Calculated properties

Al_Hf–V_O pair at the 180° (010) DW in polar o-phase HfO2 (Pca2_1), with the tetragonal pattern reversed and the polar layers in register, which is locally Pbca, charge +1, defect at (0, 0, 0) and (0.25, -0.25, 0.25) of the non-polar parent's cell, 3-fold O site, one defect per 53 Å² of wall, wall moving with oxygen staying in its cation tetrahedron
functional: r2SCAN on r2SCAN+rVV10 geometries
remark: not checked against measurements; the top may be too high, as the path runs back on itself; uncorrected for its images' field, which can attract the wall
activation energy of the single wall step that crosses the defect, taken in the easier direction: 1.213 eV
migration barrier for the domain-wall step through the defect, harder direction: 1.374 eV
overall migration barrier of the domain wall past the defect in the easier direction: 2.063 eV
largest overall uphill energy for the domain wall to get past the defect, harder of the two directions: 2.405 eV

a proton bound to O at the 180° domain wall on (010) in polar orthorhombic (Pca21) ZrO2, with the tetragonal pattern reversed and the polar layers in register, which is locally Pbca, charge +1, defect at (0.25, 0.75, 0.25) of the non-polar parent's cell, 3-fold O site, one defect per 54 Å² of wall, wall moving with oxygen crossing the cation plane
functional: PBEsol on r2SCAN+rVV10 geometries
remark: not checked against measurements; uncorrected for its images' field, which can attract the wall
activation energy of the single wall step that crosses the defect, taken in the easier direction: 0.645 eV
migration barrier for the domain-wall step through the defect, harder direction: 0.690 eV
overall migration barrier of the domain wall past the defect in the easier direction: 0.721 eV
largest overall uphill energy for the domain wall to get past the defect, harder of the two directions: 0.739 eV

Nb_Ta defect at the (11-20) 180° domain wall in R3c LiTaO3, Y wall, defect charged 0, at (0.5, 0.5, 0.5) of the rhombohedral cell of the unpolarized parent, 81 Å² of wall for each defect
functional: PBEsol on r2SCAN+rVV10 geometries
remark: not checked against measurements
activation energy of the single wall step that crosses the defect, taken in the easier direction: 0.124 eV
migration barrier for the domain-wall step through the defect, harder direction: 0.124 eV
overall migration barrier of the domain wall past the defect in the easier direction: 0.149 eV
largest overall uphill energy for the domain wall to get past the defect, harder of the two directions: 0.150 eV
domain-wall motion barrier without the defect, for the same wall area: 0.105 eV

Sr_Ba substitutional defect at the 180° DW on (100) in tetragonal BaTiO3, a, b lattice-matched to SrTiO3, defect charge 0 e, position (0, 0, 0) in fractions of the non-polar parent unit cell, 1 defect/65 Å² of domain wall, wall constrained to stay flat while moving
functional: PBEsol on r2SCAN+rVV10 geometries
remark: not checked against measurements
activation energy of the single wall step that crosses the defect, taken in the easier direction: 0.292 eV
migration barrier for the domain-wall step through the defect, harder direction: 0.329 eV
overall migration barrier of the domain wall past the defect in the easier direction: 0.330 eV
largest overall uphill energy for the domain wall to get past the defect, harder of the two directions: 0.330 eV
domain-wall motion barrier without the defect, for the same wall area: 0.307 eV

Zr substituting for Hf at the 180° domain wall on (010) in ferroelectric orthorhombic (Pca2_1) Hf0.5Zr0.5O2, tetragonal pattern preserved, polar layers aligned, layered cation ordering alternating along c, charge state 0, defect at (0, 0, 0) in the nonpolar parent cell, one defect per 53 Å² of wall area, wall motion with O remaining inside its cation tetrahedron
functional: r2SCAN+rVV10
remark: not checked against measurements
activation energy of the single wall step that crosses the defect, taken in the easier direction: 0.098 eV
migration barrier for the domain-wall step through the defect, harder direction: 0.129 eV
overall migration barrier of the domain wall past the defect in the easier direction: 0.164 eV
largest overall uphill energy for the domain wall to get past the defect, harder of the two directions: 0.169 eV
domain-wall motion barrier without the defect, for the same wall area: 0.141 eV

proton bound to O at the 180° domain wall on (11-20) in R3c LiTaO3, Y wall, defect charged +1, at (0.625, 0.875, 0.25) of the rhombohedral cell of the unpolarized parent, 81 Å² of wall for each defect
functional: PBEsol on r2SCAN+rVV10 geometries
remark: not checked against measurements; the defect changes its form as the wall passes; uncorrected for its images' field, which can attract the wall
activation energy of the single wall step that crosses the defect, taken in the easier direction: 0.088 eV
migration barrier for the domain-wall step through the defect, harder direction: 0.111 eV
overall migration barrier of the domain wall past the defect in the easier direction: 0.576 eV
largest overall uphill energy for the domain wall to get past the defect, harder of the two directions: 0.601 eV

Y in place of Zr at the 180° domain wall on (100) in polar orthorhombic (Pca21) ZrO2, with the tetragonal pattern reversed and the polar layers in register, charge -1, defect at (0, 0, 0) of the non-polar parent's cell, one defect per 51 Å² of wall, wall moving with oxygen crossing the cation plane
functional: PBEsol on r2SCAN+rVV10 geometries
remark: not checked against measurements; uncorrected for its images' field, which can attract the wall
activation energy of the single wall step that crosses the defect, taken in the easier direction: 0.034 eV
migration barrier for the domain-wall step through the defect, harder direction: 0.160 eV
overall migration barrier of the domain wall past the defect in the easier direction: 0.198 eV
largest overall uphill energy for the domain wall to get past the defect, harder of the two directions: 0.213 eV

In in place of Li at the 180° domain wall on (11-20) in R3c LiNbO3, the Y wall, charge +2, defect at (0.25, 0.25, 0.25) of the non-polar parent's rhombohedral cell, one defect per 82 Å² of wall
functional: r2SCAN+rVV10
remark: not checked against measurements; uncorrected for its images' field, which can attract the wall
activation energy of the single wall step that crosses the defect, taken in the easier direction: 0.415 eV
migration barrier for the domain-wall step through the defect, harder direction: 0.426 eV
overall migration barrier of the domain wall past the defect in the easier direction: 0.540 eV
largest overall uphill energy for the domain wall to get past the defect, harder of the two directions: 0.544 eV